Calculated properties

C6H8AuN3 (C2/m) / r2SCAN+rVV10 / density of states effective mass for electrons 0.82 m_0 / N_c at 300 K 1.9e+19 cm⁻³ / spacing of the two lowest CBs 1.12 eV / hole effective mass 0.40 m_0 / density of states effective mass of holes 2.0 m_0 / valence-band effective DOS at 300 K 6.9e+19 cm⁻³
RaYAgS3 (C2/m) / r2SCAN+rVV10 / density of states effective mass for electrons 0.52 m_0 / N_c at 300 K 9.4e+18 cm⁻³ / spacing of the two lowest CBs 0.53 eV / hole effective mass 0.79 m_0 / density of states effective mass of holes 1.3 m_0 / valence-band effective DOS at 300 K 3.7e+19 cm⁻³
Cs3Cu3As2 (R-3m) / r2SCAN+rVV10 / density of states effective mass for electrons 1.2 m_0 / N_c at 300 K 3.3e+19 cm⁻³ / spacing of the two lowest CBs 0.00 eV / hole effective mass 1.3 m_0 / density of states effective mass of holes 3.2 m_0 / valence-band effective DOS at 300 K 1.5e+20 cm⁻³
CuMgF5 (C2/c) / r²SCAN / density of states effective mass for electrons 9.2 m_0 / N_c at 300 K 7.1e+20 cm⁻³ / separation between the lowest conduction band and the next one of the same spin 0.00 eV / hole effective mass 11 m_0 / density of states effective mass of holes 15 m_0 / valence-band effective DOS at 300 K 1.5e+21 cm⁻³
Rb2K2HgAs2 (R-3m) / r2SCAN+rVV10 / density of states effective mass for electrons 0.28 m_0 / N_c at 300 K 3.6e+18 cm⁻³ / spacing of the two lowest CBs 1.62 eV / hole effective mass 2.6 m_0 / density of states effective mass of holes 5.4 m_0 / valence-band effective DOS at 300 K 3.2e+20 cm⁻³
K2NaUTe4 (P2/m) / r2SCAN+rVV10 / density of states effective mass for electrons 5.7 m_0 / N_c at 300 K 3.4e+20 cm⁻³ / separation between the lowest conduction band and the next one of the same spin 0.06 eV / hole effective mass 3.0 m_0 / density of states effective mass of holes 4.2 m_0 / valence-band effective DOS at 300 K 2.2e+20 cm⁻³
Na2MgHfO4 (P2/m) / r²SCAN / density of states effective mass for electrons 2.1 m_0 / N_c at 300 K 7.5e+19 cm⁻³ / spacing of the two lowest CBs 0.65 eV / hole effective mass 2.5 m_0 / density of states effective mass of holes 5.1 m_0 / valence-band effective DOS at 300 K 2.9e+20 cm⁻³
Co4B2S6O25 (P-1) / r2SCAN+U / density of states effective mass for electrons 19 m_0 / N_c at 300 K 2e+21 cm⁻³ / separation between the lowest conduction band and the next one of the same spin 0.03 eV / separation between E_c↑ and E_c↓ 0.09 eV / hole effective mass 17 m_0 / density of states effective mass of holes 9.1 m_0
LaO2 (P-1) / r²SCAN / density of states effective mass for electrons 6.4 m_0 / N_c at 300 K 4.1e+20 cm⁻³ / separation between the lowest conduction band and the next one of the same spin 3.65 eV / separation between E_c↑ and E_c↓ 3.50 eV / hole effective mass 3.1 m_0 / density of states effective mass of holes 2.0 m_0
SrV2(P2O7)2 (P-1) / r2SCAN+U / density of states effective mass for electrons 14 m_0 / N_c at 300 K 1.2e+21 cm⁻³ / separation between the lowest conduction band and the next one of the same spin 0.04 eV / separation between E_c↑ and E_c↓ 1.25 eV / hole effective mass 11 m_0 / density of states effective mass of holes 8.4 m_0
Sr2LaAgSe4 (P2/m) / r2SCAN+rVV10 / density of states effective mass for electrons 0.85 m_0 / N_c at 300 K 2e+19 cm⁻³ / spacing of the two lowest CBs 1.06 eV / hole effective mass 0.71 m_0 / density of states effective mass of holes 1.3 m_0 / valence-band effective DOS at 300 K 3.7e+19 cm⁻³
Ac(OH)2Cl (Pnma) / r²SCAN / density of states effective mass for electrons 0.41 m_0 / N_c at 300 K 6.5e+18 cm⁻³ / spacing of the two lowest CBs 0.16 eV / hole effective mass 1.8 m_0 / density of states effective mass of holes 1.9 m_0 / valence-band effective DOS at 300 K 6.4e+19 cm⁻³
C16H8S4Se4 (P-1) / r2SCAN+rVV10 / density of states effective mass for electrons 2.5 m_0 / N_c at 300 K 9.9e+19 cm⁻³ / spacing of the two lowest CBs 0.08 eV / hole effective mass 4.5 m_0 / density of states effective mass of holes 5.7 m_0 / valence-band effective DOS at 300 K 3.4e+20 cm⁻³
Ba3Sc2O6 (I4/mmm) / r²SCAN / density of states effective mass for electrons 2.1 m_0 / N_c at 300 K 7.4e+19 cm⁻³ / spacing of the two lowest CBs 2.14 eV / hole effective mass 1.6 m_0 / density of states effective mass of holes 2.7 m_0 / valence-band effective DOS at 300 K 1.1e+20 cm⁻³
CaB2S4 (P21/c) / r²SCAN / density of states effective mass for electrons 1.7 m_0 / N_c at 300 K 5.8e+19 cm⁻³ / spacing of the two lowest CBs 0.01 eV / hole effective mass 2.0 m_0 / density of states effective mass of holes 4.7 m_0 / valence-band effective DOS at 300 K 2.5e+20 cm⁻³
BaSr2ZnO4 (Cmcm) / r²SCAN / density of states effective mass for electrons 0.46 m_0 / N_c at 300 K 7.9e+18 cm⁻³ / spacing of the two lowest CBs 0.64 eV / hole effective mass 5.8 m_0 / density of states effective mass of holes 9.7 m_0 / valence-band effective DOS at 300 K 7.6e+20 cm⁻³